{"formula": "gaseous PI2", "case": "name: phosphorus diiodide", "xc": "ωB97X-D3(BJ)", "distance from central P to ligand I [angstrom]": 2.387, "angle between two P–I bonds [deg]": 102}